DFT results

| Crystal | Space group | Case | Theory | Remark | Result |
|---|---|---|---|---|---|
| tetragonal Cu2BeGeS4 | I-42m | - | HSE06 + SOC | - | thermopower S (undoped, T = 900 K) -223 μV K⁻¹ |
| La2Ti2O7 | Cmc21 | holes | r2SCAN + SOC | - | thermoelectric power (TEP) at 300 K with doping of 1e+18 per cubic centimetre 715 μV K⁻¹; thermoelectric power (TEP) at 300 K with doping of 1e+19 per cubic centimetre 517 μV K⁻¹; thermoelectric power (TEP) at 300 K with doping of 1e+20 per cubic centimetre 318 μV K⁻¹; thermoelectric power (TEP) at 300 K with doping of 1e+21 per cubic centimetre 122 μV K⁻¹ |
| orthorhombic Ca2Ga2O5 | Ima2 | - | r2SCAN meta-GGA | signs depend on the cell's orientation | ionic contribution to the Pockels coefficient r33 -1.99 pm/V; ionic contribution to the Pockels coefficient r13 0.55 pm/V; ionic contribution to the Pockels coefficient r51 0.52 pm/V; ionic contribution to the Pockels coefficient r23 0.33 pm/V; ionic contribution to the Pockels coefficient r42 0.17 pm/V |
| tetragonal Ag2BeSnS4 | I-4 | - | r2SCAN meta-GGA | - | highest longitudinal piezoelectric constant e 0.31 C m⁻²; maximum longitudinal piezoelectric strain coefficient 6.5 pC/N; maximum shear piezoelectric charge constant 15.1 pC/N; abs(dh) 0.0 pC/N; longitudinal g_max 73.9 mV m/N; max. thickness-mode k² 1.1 % |
| NaSnP | P63mc | at 300 K | r2SCAN+rVV10 | - | median vg of heat-carrying phonons along the direction of lowest κ 1.3 km/s; median lifetime of heat-carrying phonons along the direction of lowest thermal conductivity 13 ps |
| tetragonal AgAuGa2Te4 | I-4 | - | r2SCAN + SOC | The undoped crystal's own electrons and holes change the coefficient by 10 μV/K or more up to 10¹⁸ per cm³ at 300 K, up to 10¹⁹ at 600 K and up to 10¹⁹ at 900 K, and the second set's often at heavier doping and lower temperature too. Those values, of which some even have their sign reversed, hang on the gap, and on giving electrons and holes the same relaxation time. r2SCAN usually makes a gap too narrow. HSE06 gives these bands a gap of 0.58 eV | Sa (undoped, 300 K) -219 μV K⁻¹; Sa (undoped, 600 K) -121 μV K⁻¹; Sa (undoped, 900 K) -92 μV K⁻¹; Seebeck tensor component Scc at 300 K without doping -173 μV K⁻¹; Seebeck tensor component Scc at 600 K without doping -116 μV K⁻¹; Seebeck tensor component Scc at 900 K without doping -89 μV K⁻¹ |
| orthorhombic TlTaS3 | Pnma | - | r2SCAN meta-GGA | - | phonon free energy Fph(50 K) 31 meV/atom; phonon free energy Fph(100 K) 25 meV/atom; phonon free energy Fph(200 K) 0.0 meV/atom; phonon free energy Fph(298 K) -34 meV/atom; phonon free energy Fph(600 K) -182 meV/atom; phonon free energy Fph(1000 K) -437 meV/atom |
| CaSn(PO4)2 | C2/c | - | r2SCAN meta-GGA | - | wavenumber ν̃ of the most intense IR line 940 cm-1; IR intensity of the most intense mode 2270 km/mol; total IR intensity 8623 km/mol; highest polar LO phonon frequency 1226 cm-1 |